Calculated properties

1. InGaAs2 (Pmn2_1), (100) surface, 4.1 Å slab: DFT-PBEsol ionization potential (IP) 5.41 eV
2. 2H-tungsten ditelluride, two-dimensional structure, 1-layer: PBE0@PBE ionization potential (IP) 5.23 eV
3. BiSb (R3m), (11-20) surface, 13.3 Å film: DFT-PBEsol ionization potential (IP) 4.45 eV
4. chalcopyrite CuGaS2 (I-42d), (110) surface, 5.6 Å film: DFT-PBEsol ionization potential (IP) 5.50 eV
5. cadmium germanium arsenide, thin (110)-oriented layer, roughly 8 angstroms thick, using the ordered phase's crystallographic axes, outermost arsenic atoms replaced by phosphorus: PBE+D3 ionization potential (IP) 5.03 eV
6. 2H-SiGe, (10-10) surface, slab thickness 13.6 Å, H-passivated: DFT-PBE ionization potential (IP) 4.35 eV
7. Ga2Al3Sb5 (Imm2), (100) surface, 4.4 Å film: DFT-PBEsol ionization potential (IP) 5.02 eV
8. RbInTe2 (I4/mcm), (101) surface, 5.6 Å slab: DFT-PBEsol ionization potential (IP) 4.42 eV